First-principles data

Q: What does optB88-vdW//rev-vdW-DF2 give for breakdown of CH2C already adsorbed on rhodium (100) into CH2* and adsorbed C (remark: the same calculation in rev-vdW-DF2 missed its lab check; further bonds break past the saddle)?
A: The Ea from the adsorbed reactant is 1.20 eV.

Q: What does optB88-vdW//rev-vdW-DF2 give for the reaction OH* → H* + O* on Al/Cu-terminated η2-CuAl(001) (axes b < c < a) (remark: the same calculation in rev-vdW-DF2 missed its lab check)?
A: The Ea from the adsorbed reactant is 0.96 eV.

Task: estimate the rev-vdW-DF2 result for the elementary step CH3OH* → CH2OH* + H* on N(CH3)2-covered Mo(321) with 3.6 preadsorbed N(CH3)2 per nm² (surface cell area 1.11 nm²) (remark: this method missed its lab check on clean surfaces' barriers).
Answer: Ea from the adsorbed reactant 0.82 eV, Ea,rev (from separately adsorbed products) 1.04 eV, transition-state energy relative to the gas-phase reactant 0.45 eV and ETS(covered) − ETS(clean), both relative to the gas phase 0.83 eV

Task: estimate the rev-vdW-DF2 result for the reaction CH3OH* → CH3* + OH* on Ir(211) precovered with 1.6 (MeCp) per nm² (1.82 nm² cell) (remark: this method missed its lab check on clean surfaces' barriers; a lower path, on which other bonds change too, may exist).
Answer: Ea from the adsorbed reactant 1.46 eV, Ea,rev (from separately adsorbed products) 2.60 eV and transition-state energy relative to the gas-phase reactant 0.67 eV

Q: What does rev-vdW-DF2 give for SiI3N(CH3)2* → N(CH3)2* + SiI3* on HfSi(210) (Si-term., b < c < a) (remark: this method missed its lab check; an adsorbate has partly split; it probably has a faster way to split; only an estimate, as no saddle converged)?
A: The Ea from the adsorbed reactant is 0.18 eV.

Task: estimate the RPBE//rev-vdW-DF2 result for the reaction TiBr4* → TiBr3* + Br* on Al-terminated Al3Ti(110) precovered with 17.1 Al per nm² (1.4 nm² cell) (remark: DFT didn't follow the whole path; the reactant is unbound in this method, so this means little).
Answer: Ea from the adsorbed reactant 0.18 eV

Task: estimate the r2SCAN+rVV10//rev-vdW-DF2 result for the reaction RuCl2(CO)3* → RuCl(CO)3* + Cl* on Ru(0001) precovered with 23.6 B per nm² (1.02 nm² cell) (remark: the same calculation in rev-vdW-DF2 missed its lab check on clean surfaces' barriers; the surface itself rearranges; the layer has a lower arrangement that the search missed; the saddle has no imaginary mode on a rigid slab; the search may have missed a lower arrangement of the layer; further bonds break past the saddle).
Answer: Ea from the adsorbed reactant 0.32 eV

Q: What does optB88-vdW//rev-vdW-DF2 give for the reaction cyclo[CH(SiCl3)CHCHCHCH]* → cyclo[CH(SiCl2)CHCHCHCH]* + Cl* on Si-terminated ZrSi2(021) (axes c < a < b) (remark: the same calculation in rev-vdW-DF2 missed its lab check; DFT didn't follow the whole path)?
A: The Ea from the adsorbed reactant is 1.25 eV and the transition-state energy relative to the gas-phase reactant is -0.27 eV.

Q: What does optB88-vdW//rev-vdW-DF2 give for the reaction Ru(Me-amd)2(CO)2* → Ru(Me-amd)2(CO)* + CO* on Al-terminated RuAl(100) precovered with 1.9 Me-amd per nm² (1.61 nm² cell, Me-amd: N,N'-dimethylacetamidinate) (remark: the same calculation in rev-vdW-DF2 missed its lab check on clean surfaces' barriers; DFT didn't follow the whole path)?
A: The Ea from the adsorbed reactant is 0.91 eV and the ETS(covered) − ETS(clean), both relative to the gas phase is -0.03 eV.

Q: What does r2SCAN+rVV10//rev-vdW-DF2 give for Ni(CH2CHCH2)2* dissociation to Ni(CH2CHCH2)(CH2CHCH)* + H* on the (100) face of Ni-terminated δ-Ni2Si, axes chosen so that b < a < c, carrying 4.8 I per nm² (surface cell area 1.05 nm²) (remark: the same calculation in rev-vdW-DF2 missed its lab check on clean surfaces' barriers; close to its periodic image, so may depend on the cell's size)?
A: The Ea from the adsorbed reactant is 0.73 eV.

Q: What does rev-vdW-DF2 give for the reaction COH* → OH* + C* on Al-terminated D023-ZrAl3(110) (remark: this method missed its lab check)?
A: The Ea from the adsorbed reactant is 0.00 eV.

Task: estimate the RPBE//rev-vdW-DF2 result for the reaction tmm* → CH2CCH2* + CH2* on Al-terminated NiAl(100) (tmm: trimethylenemethane).
Answer: Ea from the adsorbed reactant 2.13 eV

Task: estimate the optB88-vdW//rev-vdW-DF2 result for BHN(C(CH3)(NCH3))(CH3)* → Me-amd* + BH* on the Co(0001) surface (Me-amd: N,N'-dimethylacetamidinate) (remark: the same calculation in rev-vdW-DF2 missed its lab check).
Answer: Ea from the adsorbed reactant 0.82 eV

Task: estimate the r2SCAN+rVV10//rev-vdW-DF2 result for the reaction Ti(N(CH3)2)2Cl2* → Ti(N(CH3)2)Cl2* + N(CH3)2* on Si-terminated C54-TiSi2(111) precovered with 3.7 N(CH3)2 per nm² (1.36 nm² cell) (remark: the same calculation in rev-vdW-DF2 missed its lab check on clean surfaces' barriers; the barrier may be too high, as the path starts above the reactants' lowest state; the layer rearranges into a higher form than its reference, and a lower one may exist).
Answer: Ea from the adsorbed reactant 2.39 eV and transition-state energy relative to the gas-phase reactant 1.86 eV

Task: estimate the rev-vdW-DF2 result for the elementary step Al(CH3)2Cl* → Al(CH3)2* + Cl* on Al3Ta(110) (Al termination) with N(CH3)2 pre-adsorbed at 3.6 per nm² (surface cell area 1.4 nm²) (remark: this method missed its lab check on clean surfaces' barriers; the layer rearranges into a higher form than its reference, and a lower one may exist).
Answer: Ea from the adsorbed reactant 0.60 eV and transition-state energy relative to the gas-phase reactant -0.09 eV

Task: estimate the optB88-vdW//rev-vdW-DF2 result for the reaction SiCl3N(C(CH3)(NCH(CH3)2))(CH(CH3)2)* → iPr-amd* + SiCl3* on Ni/Si-terminated NiSi(010) (axes b < a < c) (iPr-amd: N,N'-diisopropylacetamidinate) (remark: the same calculation in rev-vdW-DF2 missed its lab check; a lower, chelated state may have been missed; the path may rise further; only an estimate, as no saddle converged).
Answer: Ea from the adsorbed reactant 0.99 eV